DFT results

r2SCAN+rVV10 run on SiMe3Cl adsorbed on W(110), with half a layer of O in threefold hollows (2×1), coverage 0.88 per nm², intact (remark: at best metastable, as a reacted form is lower in r2SCAN+rVV10) finished: shortest interfacial Cl-W bond, adsorbate Cl to substrate W = 2.90 angstrom, largest change in silicon-chlorine bond length on adsorption = 0.058 angstrom, largest change in silicon-carbon bond length on adsorption = -0.010 angstrom
rev-vdW-DF2 run on HCl adsorbed on bare W-terminated WC(0001), coverage 1.14 per nm², intact (remark: at best metastable, as a reacted form is lower in r2SCAN+rVV10) finished: shortest interfacial Cl-W bond, adsorbate Cl to substrate W = 2.68 angstrom